cubic Laves phase NbCo2 was studied in SG4, where its frequency of the lowest Γ-point optical mode (negative values denote imaginary frequencies) equals -73.49 1/cm.

Within r2SCAN, InBiTa2O8 (P-1, #2) (+1.6% biaxial strain in the (001) plane, other dimensions held) is found to have a frequency of the lowest Γ-point optical mode (negative values denote imaginary frequencies) of 45.56 1/cm.

Within r2SCAN, HgZnSSe (P3m1) (+3% biaxial strain in the (0001) plane) is found to have a frequency of the lowest Γ-point optical mode (negative values denote imaginary frequencies) of 33.75 1/cm and a lattice thermal conductivity κL along c at room temperature of 0.854 W m-1 K-1.

Within r2SCAN, Sc2MoAl2Ga (C2/m) is found to have a frequency of the lowest Γ-point optical mode (negative values denote imaginary frequencies) of 132.1 1/cm.

Within HISS, CaZr2SeO8 (Cmmm) (on the lattice of CaZr2TeO8) is found to have a frequency of the lowest Γ-point optical mode (negative values denote imaginary frequencies) of 94.53 1/cm.

3R-AgInO2 (+1.2% uniaxial strain along [1-100]) was studied in HSE06, where its frequency of the lowest Γ-point optical mode (negative values denote imaginary frequencies) equals 81.99 1/cm.

Within r2SCAN, ZrW (Fd-3m, #227) is found to have a frequency of the lowest Γ-point optical mode (negative values denote imaginary frequencies) of 127.4 1/cm.

EuSi2 (P6/mmm) was studied in PBEsol+U (remark: not the ground state; doubtful: differences from other cells or methods may come from unequal k-meshes, smearings or other settings), where its frequency of the lowest Γ-point optical mode (negative values denote imaginary frequencies) equals 27.74 1/cm.

Within HSE06, In4PAs2Sb (P-4m2, #115) is found to have a frequency of the lowest Γ-point optical mode (negative values denote imaginary frequencies) of 42.01 1/cm.

Sn4CGe3 (P3m1, #156) was studied in r2SCAN, where its frequency of the lowest Γ-point optical mode (negative values denote imaginary frequencies) equals 23.98 1/cm.

Ca2AuZn3 (R-3m, #166) was studied in PET-MAD-S 1.6 (machine-learned potential), where its frequency of the lowest Γ-point optical mode (negative values denote imaginary frequencies) equals 75.88 1/cm.

CoSi (Immm, #71) (+2.25% shear strain between [010] and [001]) was studied in PBEsol, where its frequency of the lowest Γ-point optical mode (negative values denote imaginary frequencies) equals 173.4 1/cm.

CaCu2AgZn2 (P-3m1) was studied in r2SCAN, where its frequency of the lowest Γ-point optical mode (negative values denote imaginary frequencies) equals 85.78 1/cm.

Within r2SCAN, WH (P63/mmc, #194) is found to have a frequency of the lowest Γ-point optical mode (negative values denote imaginary frequencies) of 143.1 1/cm.

Ca2Al2Se5 (P-3m1, #164) was studied in LDA, where its frequency of the lowest Γ-point optical mode (negative values denote imaginary frequencies) equals 34.92 1/cm.

Within PET-MAD-S 1.6 (machine-learned potential), Au2Al (C2/m, #12) is found to have a frequency of the lowest Γ-point optical mode (negative values denote imaginary frequencies) of 55.39 1/cm.